DFT results

Bi1 In3 Se6 [P2₁/m], (010) surface, 6.2 Å thick film; DFT (r2SCAN); average distance from each atom to its closest neighbor 2.572 Å; distance between the top and bottom atomic planes of the slab 4.637 Å; shortest interatomic distance 2.457 Å
Y5Ni2As [Fmmm]; DFT (r2SCAN); D(E) averaged from about 0.4 eV below to about 0.4 eV above E_F 0.815 states/eV per atom
Cu9 Ni1 Pt2 [P-3m1], (0001) surface, 6.3 Å thick film; SevenNet-0 (machine-learned potential); surface energy σ 1.36 J m-2
SrNi2Ga2 [P4/nmm], (100) surface, 6.3 Å film; hybrid DFT (HSE06); D(E) averaged from about 0.2 eV below to about 0.2 eV above E_F 0.370 states/eV per atom
LaFeAl2O6 [R3]; DFT (PBEsol) (remark: not the ground state; doubtful); calculated widest band gap in the vicinity of the Fermi level 1.533 eV
In1 Sb1 Se1 [Cm]; PET-OMat-S+D3(BJ) (machine-learned potential); lowest zone-center optical phonon frequency (negative if imaginary) 35.51 cm^-1
Pt3 Se4 [I4₁/amd], Cu_Pt defect (6-fold site), substitution level 1/12; DFT (r2SCAN); D(E) averaged from about 0.4 eV below to about 0.4 eV above E_F 0.375 states/eV per atom
wurtzite cadmium telluride [P6₃mc], neutral Cd_Te defect, 36-atom simulation cell, Te-rich chemical potentials; DFT (r2SCAN) (remark: doubtful); formation energy E_f 4.60 eV
Al1 Cu1 S1 Te1 [I2₁2₁2₁], Cd_Al defect, substitution level 1/8; DFT (LDA) (remark: doubtful: it includes the strain energy of another functional's geometry); energy of substitution 1.03 eV
Nb1 Ni5 [F-43m], Au_Ni defect (16-fold site), Au doping level: 20%; DFT (LDA); D(E) averaged from about 0.4 eV below to about 0.4 eV above E_F 0.714 states/eV per atom
Gd3CuO6 [P-1]; SevenNet-0+D3(BJ) (machine-learned potential) (remark: without LO-TO splitting); top zone-centre optical mode 595 cm^-1
ordered MnCoSi₀.₅Ge₀.₅ [Pmn2₁]; PET-OMat-S (machine-learned potential); isotropic shear modulus μ (Hill approximation) 68.71 GPa; modulus of elasticity (Hill average) 179.9 GPa; highest Gamma-point phonon wavenumber of the calculated cell 405.0 cm^-1; enthalpy of mixing ΔH_mix from the Pnma end members MnCoSi and MnCoGe 3.964 meV/atom; Hill-averaged Poisson ratio 0.309; polycrystalline longitudinal elastic wave velocity v_l 5.841 km/s
In1 Nb3 [P4/mmm], Hg_In defect, substitution level 1/8; DFT (r2SCAN); length of lattice vector a 3.431 Å; lattice constant c 6.393 Å; ⟨d_NN⟩ (dopant site, 14-fold coordination) 3.134 Å; per-atom volume change ΔV/V_0 -0.209 %
Ge7 Sn5 [P3], In_Ge defect (next to 4 Sn), substitution level 1/21; r2SCAN+rVV10; D(E) averaged from about 0.4 eV below to about 0.4 eV above E_F 0.120 states/eV per atom
barium stannate [R-3]; SevenNet-l3i5+D3(BJ) (machine-learned potential); formation energy from the elements -2.23 eV/atom
Ni2 Pt2 W1 [C2/m], neutral V_Ni defect, 30 atoms/cell; DFT (r2SCAN); D(E) averaged from about 0.4 eV below to about 0.4 eV above E_F 0.800 states/eV per atom
VWCr2 [P4/mmm], Zr substituting for W, 1 in 8; DFT (PBEsol); energy of substitution 1.08 eV
CoAl2 [P4/mmm], neutral Co interstitial, 24-atom cell, Al-rich; MACE-MPA-0 (machine-learned potential); formation energy E_f 0.48 eV
Mo1 O6 Sr2 Ti1 [P4/mmm]; hybrid DFT (HSE06) (remark: doubtful: a missing or small moment may come from starting with too little spin, or none); calculated energy gap 0.00 eV
Al5 Cu1 Rh4 [P4/mmm], (101) surface, 11.6 Å thick film; HISS (remark: doubtful: it includes the strain energy of another functional's geometry); surface energy σ 2.75 J m-2
Au1 Ni2 Pt1 Sc4 [R-3m], (11-20) surface, 9.1 Å thick film; r2SCAN+rVV10 (remark: doubtful: it includes the strain energy of another functional's geometry); surface energy σ 1.52 J m-2
Br4 F2 Rb2 V1 [I4/mmm], (100) surface, 11.2 Å thick film; HSE03; ionization potential 6.97 eV
Ba1 La5 Sb6 [C2/m], K_La defect (site 3 of 3), substitution level 1/15; r2SCAN+SOC; D(E) averaged from about 0.4 eV below to about 0.4 eV above E_F 0.536 states/eV per atom
Au2 Mg1 Y1 [P4/mmm], (110) surface, 9.6 Å thick film; DFT (PBEsol) (remark: doubtful); D(E) averaged from about 0.2 eV below to about 0.2 eV above E_F 0.635 states/eV per atom